Q: What does DFT (PBEsol) give for ordered TlCl0.5I0.5 in Amm2, no. 38 (-3% [100] uniaxial strain)?
A: The lattice constant a is 4.756 Å, the lattice constant b is 4.603 Å, the lattice constant c is 12.32 Å, the density is 7.035 g/cm³, the mean distance to the nearest neighbour is 3.076 Å and the shortest distance from Cl to its first shell of neighbours is 2.919 Å.

Task: estimate the DFT (PBE) result for Al3SbP2 in Cc.
Answer: lattice constant a 7.018 Å, lattice constant b 12.18 Å, lattice constant c 7.003 Å, density 3.109 g/cm³, mean distance to the nearest neighbour 2.431 Å and β of the conventional cell 109.2 °